Calculated properties

We ran LDA on Ta10MoW in C2/m (+1.5% biaxial strain in the (001) plane) and found that its mean density of states in a window of roughly ±0.4 eV centred on E$_{F}$ is 1.157 states/eV per atom.
We ran r²SCAN on BaPtSnGe2 in Fmm2 (remark: doubtful: the average over energy may be far from the value at the Fermi level itself, and can even change the other way) and found that its mean density of states in a window of roughly ±0.4 eV centred on E$_{F}$ is 0.337 states/eV per atom.
We ran PBEsol on CrCo3 in Pm-3m (on the lattice of CrPd3) and found that its mean density of states in a window of roughly ±0.4 eV centred on E$_{F}$ is 1.883 states/eV per atom, its spin polarization around the Fermi energy is -37.98 %, its maximum phonon frequency at Γ (simulation cell) is 150.0 cm⁻¹ and its largest on-site spin moment is 3.233 μ_B.
We ran r2SCAN-L on AlGa$_{2}$PSb$_{2}$ in Cm and found that its mean density of states in a window of roughly ±0.4 eV centred on E$_{F}$ is 0.054 states/eV per atom.
When Sn$_{3}$Ge$_{4}$ in R$\bar{3}$m is calculated with PBEsol, the mean density of states in a window of roughly ±0.4 eV centred on E$_{F}$ is 0.085 states/eV per atom, the polycrystalline shear modulus in the Voigt-Reuss-Hill approximation is 30.75 GPa, the VRH-averaged elastic modulus E is 77.46 GPa, the elastic stiffness coefficient c$_{11}$ is 98.23 GPa, the elastic stiffness coefficient c$_{12}$ is 34.31 GPa and the elastic stiffness coefficient c$_{13}$ is 28.08 GPa.
When rock-salt zirconium monoxide in Fm$\bar{3}$m is calculated with HSE06, the mean density of states in a window of roughly ±0.4 eV centred on E$_{F}$ is 0.359 states/eV per atom and the maximum phonon frequency at Γ (simulation cell) is 425.5 cm⁻¹.
When Zr$_{4}$SiGe$_{3}$ in Pm is calculated with PBEsol, the mean density of states in a window of roughly ±0.4 eV centred on E$_{F}$ is 0.308 states/eV per atom, the maximum phonon frequency at Γ (simulation cell) is 346.5 cm⁻¹ and the enthalpy of mixing ΔH$_{mix}$ from the Pnma end members ZrSi and ZrGe is 3.944 meV atom⁻¹.
When Ca$_{2}$YSe$_{3}$ in C2/m is calculated with PBEsol, the mean density of states in a window of roughly ±0.4 eV centred on E$_{F}$ is 0.246 states/eV per atom and the maximum phonon frequency at Γ (simulation cell) is 242.3 cm⁻¹.